Computed values

Ti2Cr2CN3 in R-3m, (11-20) surface, 4.4 Å film
functional: DFT-PBEsol
DOS near E_F (about ±0.2 eV): 0.617 states/eV per atom
electron spin polarization in an energy window around E_F: -6.40 %
largest on-site spin moment: 0.743 Bohr magnetons

In3Cu2 in No. 164, tin incorporated on the indium sublattice (11-fold site), 1 out of 18
functional: PET-OMat-S (machine-learned potential)
substitution energy: 0.14 eV

Au6PdMg2 in No. 12, (010) surface plane, 7.9 Å thick layer
functional: r2SCAN+SOC
remark: doubtful: it includes the strain energy of another functional's geometry
surface formation energy: 1.25 J/m^2

Cd15NaO16 in No. 229
functional: DFT-r2SCAN
cell parameter a: 9.391 Å

inverse perovskite InLa3O
functional: DFT-HSE06
DOS near E_F (about ±0.4 eV): 0.513 states/eV per atom

Ga3P2As in No. 31, antimony incorporated on the arsenic sublattice, 1 out of 4
functional: DFT-r2SCAN
cell parameter a: 3.932 Å
lattice constant b: 11.82 Å
lattice parameter c: 5.549 Å
mean dopant-site bond length (CN = 4): 2.573 Å
ΔV/V (per-atom volumes): 2.102 %

TiGaF5 in C2/c
functional: DFT-HSE06
theoretical maximum gap around the Fermi energy: 3.201 eV
theoretical gap between the highest occupied and lowest unoccupied levels: 3.201 eV

Pd3NiRh8Ti4 in No. 139
functional: DFT-PBEsol
enthalpy of formation: -0.61 eV/atom

Ca6HfS8 in Fm-3m, neutral S vacancy (6-fold site), 30-atom cell, from the pure elements
functional: DFT-r2SCAN
E_f: 5.34 eV

ScPd14Zn in P4/mmm, neutral B interstitial, 32-atom cell
functional: DFT-PBEsol
DOS near E_F (about ±0.4 eV): 0.953 states/eV per atom

In5Cl3I2 in No. 12, (010) surface plane, 7.2 Å thick layer
functional: DFT-r2SCAN
remark: doubtful: the cell's symmetry or starting geometry may have kept it from a lower structure
ionization potential: 5.35 eV

CdLiCsO2 in No. 12, neutral hydrogen at an interstitial site, 30-atom cell, μ_i = μ_i(pure element)
functional: SevenNet-0 (machine-learned potential)
E_f: -0.16 eV

Ni2Rh7 in No. 162, iron incorporated on the nickel sublattice, 1 out of 6
functional: r2SCAN+rVV10
DOS near E_F (about ±0.4 eV): 1.282 states/eV per atom
electron spin polarization in an energy window around E_F: 2.51 %
total spin magnetic moment of the cell: 13.35 Bohr magnetons
largest on-site spin moment: 3.337 Bohr magnetons

Sn3PdLa3Ge2 in No. 189, (10-10) surface plane, 13.2 Å thick layer
functional: DFT-HSE06
remark: doubtful: it includes the strain energy of another functional's geometry
surface formation energy: 0.62 J/m^2

Hf3GeO8 in No. 3
functional: DFT-PBEsol
enthalpy of formation: -3.15 eV/atom

GaZnPdRh in No. 216, (110) surface plane, 17.0 Å thick layer
functional: DFT-PBEsol
surface formation energy: 1.44 J/m^2

SnSrO3 in No. 74, iron incorporated on the tin sublattice, 1 out of 6
functional: DFT-r2SCAN
cell parameter a: 5.661 Å
lattice constant b: 8.036 Å
lattice parameter c: 5.708 Å
mean dopant-site bond length (CN = 6): 1.965 Å
ΔV/V (per-atom volumes): -2.106 %

AgInTe2 in I-42d, Fe substituting for In, 1 in 10
functional: DFT-HSE06
total spin magnetic moment of the cell: 5 Bohr magnetons
largest on-site spin moment: 3.850 Bohr magnetons

CsIF in No. 139, (110) surface plane, 12.3 Å thick layer
functional: mBEEF
E_vac − E_CBM: 2.93 eV

Ga4N3P in No. 6
functional: DFT-r2SCAN
mean separation ⟨d⟩ between gallium and its 2 closest neighbors: 1.990 Å

Te4AsP3S2 in No. 8
functional: rVV10
mean separation ⟨d⟩ between arsenic and its 6 closest neighbors: 2.920 Å
mean separation ⟨d⟩ between phosphorus and its 6 closest neighbors: 2.841 Å

Ag2MgGeSe4 in No. 82, (100) surface plane, 5.9 Å thick layer
functional: DFT (LDA)
theoretical smallest direct gap: 1.768 eV

rock-salt ZrN, rhodium incorporated on the zirconium sublattice, 1 out of 16
functional: r2SCAN+SOC
DOS near E_F (about ±0.4 eV): 0.303 states/eV per atom

TaLi3SSe3 in No. 160
functional: DFT-HSE06
theoretical maximum gap around the Fermi energy: 3.654 eV
theoretical gap between the highest occupied and lowest unoccupied levels: 3.654 eV